## W(110) (clean surface), reaction Mo(CO)6 → Mo(CO)5* + CO* at a full inhibitor layer of acetylacetone (enol) (bound by Hacac → C5H7O2* + ½ H2; 2.7 per nm²), 1.48 nm² of surface per supercell
optB88-vdW//r2SCAN+rVV10 results
remark: not checked against measurements; other bonds change too; the inhibitors move aside, over an unknown barrier
ΔE, separated reactants → adsorbed products: 0.52 eV

## otherwise clean Si(001)-2×1, with one Ge atom just under the site, reaction H* + H* → H2(g) (recombinative desorption) at neighbouring atoms of two dimers in one row (Si-H and Si-H), 2.36 nm² cell
rev-vdW-DF2//r2SCAN+rVV10 results
remark: not checked against measurements; a bare dimer is flat rather than buckled in some state
ΔE_rxn (separated products): 1.51 eV
ΔE(ads. products), pre-desorption reaction energy: 1.96 eV

## reaction MoH2Cp2* → MoH2(cyclo[CCHCHCHCH])(Cp)* + H* on Mo/N-terminated β-Mo2N(001)
r2SCAN+rVV10//rev-vdW-DF2 results
remark: this method puts whole depositions too far uphill
energy of reaction with all species adsorbed separately: -0.24 eV

## C2H4(ads) → CH2CH(ads) + H(ads) on the Ru(0001) surface
optB88-vdW//rev-vdW-DF2 results
remark: not checked against measurements
energy of reaction with all species adsorbed separately: -0.27 eV

## amorphous HfO2 with 6.7 OH per nm², reaction O-H* + HfCp(NMe2)3 → O-Hf(C5H5)(NMe2)2* + HNMe2 (HfCp(NMe2)3 = (cyclopentadienyl)tris(dimethylamido)hafnium) at a full inhibitor layer of acetylacetone (enol) (bound by Hacac + OH* → C5H7O2* + H2O; 3.3 per nm²), 1.19 nm² cell
r2SCAN+rVV10 results
remark: not checked against measurements; a surface atom is drawn up, over an unknown barrier; one patch of a glass that a learned potential made
ΔE, separated reactants → adsorbed products: 0.68 eV
reaction energy from the separated reactants to the separated products: 0.84 eV

## the reaction CHCC(C)CHCHC* → CCHCHC(C)CC* + H* on Ir(211)
optB88-vdW//rev-vdW-DF2 results
remark: not checked against measurements
energy of reaction with all species adsorbed separately: 0.07 eV

## Co(0001) (clean surface), reaction Ru(EtCp)2 → Ru(EtCp)* + EtCp* (Ru(EtCp)2 = bis(ethylcyclopentadienyl)ruthenium) at a full inhibitor layer of aniline (bound by aniline → C6H6N* + ½ H2; 2.0 per nm²), 1.47 nm² of surface per supercell
optB88-vdW//r2SCAN+rVV10 results
remark: not checked against measurements; the inhibitors move aside, over an unknown barrier
ΔE, separated reactants → adsorbed products: -0.44 eV

## the reaction Ni(PF3)* → Ni* + PF3* on Si-terminated NiSi2(111)
optB88-vdW//rev-vdW-DF2 results
remark: this method puts whole depositions too far uphill
energy of reaction with all species adsorbed separately: 1.00 eV

## amorphous Si2N2O with 1.7 NH2, 3.4 OH and 3.4 NH per nm², reaction O-H* + BCl3 → O-BCl2* + HCl, 1.18 nm² cell
optB88-vdW//r2SCAN+rVV10 results
remark: not checked against measurements; its edge-sharing tetrahedra may be unusually reactive; one patch of a glass that a learned potential made; the adsorbed by-product has given its proton to another atom; the slab has a lower form
ΔE, separated reactants → adsorbed products: -1.59 eV
ΔE_des (gaseous product): 0.73 eV

## Br atom transfer from adsorbed SiBrCl2 to the Si-terminated Mo3Si(110) surface, leaving SiCl2*
optB88-vdW//rev-vdW-DF2 results
remark: not checked against measurements
energy of reaction with all species adsorbed separately: 0.07 eV

## reaction SiH3SiH* → SiH3* + SiH* on Si-terminated IrSi(011) (axes b < a < c)
RPBE//rev-vdW-DF2 results
remark: not checked against measurements
energy of reaction with all species adsorbed separately: -0.86 eV

## reaction star-C4* → CCC* + C* on Al/Co-terminated CoAl(110), star-C4: three bare carbon atoms around a fourth
rev-vdW-DF2 results
remark: not checked against measurements; the program warned about an electronic state
energy of reaction with all species adsorbed separately: -1.20 eV